Simulation summary

Within DFT-r2SCAN, Ag₂TiGeO₅ (Cmc2₁) is found to have an energy above hull of 78 meV/atom, a cohesive energy of 4.86 eV/atom and a density of 6.15 g/cm³.